First-principles data

When KBa5Fe7O16 (I-4) is calculated with r2SCAN+U, the volume is 19 Å³ per atom.

When monoclinic SnTeS4 (P2/c) is calculated with r²SCAN, the volume is 25 Å³ per atom.

We ran r2SCAN+U on tetragonal MnSnO4 (I4_1md) and found that its volume is 11 Å³ per atom.

We ran r2SCAN+rVV10 on PtCu2P2 (Cmcm) (no spin) and found that its volume is 20 Å³ per atom.

When TiNbCrMnNi (P1) is calculated with r²SCAN, the volume is 14 Å³ per atom.

We ran r²SCAN on orthorhombic Ti2GaSi (Pmc2_1) and found that its volume is 16 Å³ per atom.

We ran r²SCAN on tetragonal Ti3Ir8Ga (P4/mmm) and found that its volume is 14 Å³ per atom.

We ran r²SCAN on orthorhombic Ti3B (Pmn2_1) and found that its volume is 14 Å³ per atom.